Calculated properties

r²SCAN+rVV10 with HSE06 band edges predicts that the NbRu(110)/Al₄C₃(0001) interface (remark: this method failed a lab check: a barrier's change between two metals on one substrate) has an electron barrier of 0.51 eV and a hole barrier of 1.64 eV. r²SCAN with HSE06 band edges predicts that a W₂B/Si(110) Schottky contact (remark: this method failed its lab check) has an electron barrier of 0.49 eV and a hole barrier of 0.63 eV.